Crystal; Space group; System; Method; Remark; Result
B2 CsCl; -; neutral Cl vacancy (VCl), 32-atom cell; DFT-r2SCAN; -; "net spin magnetisation per cell 1 Bohr magnetons; largest local spin magnetic moment μ_spin 0.008 Bohr magnetons"
ScInCS; P3m1; neutral C vacancy, 36-atom cell; DFT-PBEsol; doubtful; "net spin magnetisation per cell 0.242 Bohr magnetons; largest local spin magnetic moment μ_spin 0.041 Bohr magnetons"
calcite-type FeBO3; -; Si substituting for B (SiB), 25% Si; DFT-PBEsol; not the ground state; "net spin magnetisation per cell 19 Bohr magnetons; largest local spin magnetic moment μ_spin 3.773 Bohr magnetons"
TlInTe5; I-4; neutral Te vacancy (4-fold site), 28-atom cell; DFT-PBEsol; doubtful: the moment doesn't fit the electron count, so bands are partly filled on this k-mesh; "net spin magnetisation per cell 1.375 Bohr magnetons; largest local spin magnetic moment μ_spin 0.103 Bohr magnetons"
Ca3PCl3 perovskite; -; Ge substituting for P (GeP), 1 in 4; revTPSS; -; "net spin magnetisation per cell 1 Bohr magnetons; largest local spin magnetic moment μ_spin 0.287 Bohr magnetons"
Al2B3N5; R3m, No. 160; Si substituting for Al (SiAl) (site 2 of 2), 1 in 8; DFT-r2SCAN; doubtful: the moment doesn't fit the electron count, so bands are partly filled on this k-mesh; "net spin magnetisation per cell 0.624 Bohr magnetons; largest local spin magnetic moment μ_spin 0.015 Bohr magnetons"
ZnS; P3m1, No. 156; neutral Zn vacancy (VZn) (site 1 of 8), 48-atom cell; DFT-PBE; doubtful: the moment doesn't fit the electron count, so bands are partly filled on this k-mesh; "net spin magnetisation per cell 0.875 Bohr magnetons; largest local spin magnetic moment μ_spin 0.098 Bohr magnetons"
Ba4Ta2O9; P63/m; Mo substituting for Ta, 1 in 4; DFT-PBEsol; -; net spin magnetisation per cell 1 Bohr magnetons